Simulation summary

compound  case  functional  remark  energy barrier for a neighboring Pd atom to hop into the vacancy [eV]
missing Pd atom in amorphous Pd₈₀Si₂₀  unweighted average over sites  r²SCAN  not checked against measurements; a learned potential made the glass; sites were chosen for an easy hop of the host's atom  0.32